According to r²SCAN, Ta2NbZn (#123) has a colour CIELAB (L*) of 81, a colour CIELAB (a*) of 0.00, a colour CIELAB (b*) of 5 and a colour CIELAB (C*) of 5. At the r²SCAN level, ZrCrB4 (#55) shows a volume of 9.1 Å³/atom. At the HSE level, Sr2YAlTe5 (#36) shows a theoretical least direct gap of 1.90 eV, a theoretical band gap with spin-orbit coupling of 1.50 eV and a theoretical least direct gap with spin-orbit coupling of 1.63 eV. According to r²SCAN, SrMg3Rh (#11) has an electrons per atom (filled shells, Rh 4d) of 9.1 and a band centre from the Fermi level (filled shells, Rh 4d) of -1.87 eV. At the r²SCAN shifted to the HSE06 gap with spin–orbit coupling level, Ac2SnAt2 (#166) shows a refractive index at long wavelengths of 3.38, an electronic permittivity of 11.4, a refractive index at 589 nm of 2.77, a birefringence at long wavelengths of 0.715, a birefringence at 589 nm of 0.844 and an onset of direct absorption at 1 per μm of 0.72 eV. At the r²SCAN level, CoCrS3 (#11) shows a mean Bader basin volume (Co) of 9.2 Å³, a mean Bader basin volume (Cr) of 9.6 Å³ and a mean Bader basin volume (S) of 20.9 Å³. According to r²SCAN, CaScZn4 (#216) has a unscreened plasma energy of free electrons of 4.91 eV, a lowest plasmon of 12.19 eV, a plasmonic quality −ε1/ε2 at 633 nm of 1.5, a sunlight absorbed by an opaque piece of 32 %, a daylight through a 10 nm film of 45 % and a mean interband ε2 from 800 to 2500 nm of 42. At the r²SCAN shifted to the HSE06 gap level, BaAg2CuV2O8 (#2) shows a refractive index at 589 nm (nearly perpendicular to the ac plane) of 2.12, a refractive index at 589 nm (at 17° from a) of 2.16 and a refractive index at 589 nm (at 18° from c) of 2.18. At the r²SCAN+U+rVV10 level, β-nickel dihydroxide shows an electrons per atom (filled shells, Ni 3d) of 8.2, a band centre from the valence band top (filled shells, Ni 3d) of -2.42 eV, an electrons per atom (filled shells, O 2p) of 5.2, a band centre from the valence band top (filled shells, O 2p) of -3.90 eV, an electrons per atom (filled shells, H 1s) of 0.3 and a band centre from the valence band top (filled shells, H 1s) of -6.67 eV. At the HSE level, C8H24Cu5N34 (#2) shows a theoretical least direct gap of 2.56 eV. At the r²SCAN+rVV10 level, HfSiTe4 (#36) shows a bulk over shear modulus of 1.39, a longitudinal sound speed of 2.95 km/s, a transverse sound speed of 1.79 km/s, a mean sound speed of 1.97 km/s, a Debye temperature of 191 K and a minimum lattice thermal conductivity of 0.38 W/(m K). When SeO2 (P42/mbc) is measured, the formation enthalpy is -53.9 kcal/mol (crystalline, rotating bomb calorimetry). According to r²SCAN, selenious anhydride (SeO2) (#92) has a formation energy of -0.65 eV/atom. According to r²SCAN+rVV10, C14H26N4O8S (P1) has a formation energy of -0.41 eV/atom. At the r²SCAN level, SrMg2PtAu (#107) shows an interband ε2 (3 eV) of 7.3 and an interband ε2 (5 eV) of 3.0. According to r²SCAN+U, Ba2TaVO6 (I4/mmm) has an electron density of states mass of 1.7 m_e, an effective density of conduction states at 300 K of 5.6e+19 per cm³, a distance to the next conduction band of its spin of 0.83 eV, a hole mass of 7.5 m_e, a hole density of states mass of 14 m_e and an effective density of valence states at 300 K of 1.2e+21 per cm³. At the r²SCAN+rVV10 shifted to the HSE06 gap level, Rb2OsBrCl6 (#2) shows a refractive index at long wavelengths of 2.56, an electronic permittivity of 6.55, a refractive index at 589 nm of 1.45, a birefringence at long wavelengths of 0.773, a birefringence at 589 nm of 0.258 and an onset of direct absorption at 1 per μm of 0.89 eV.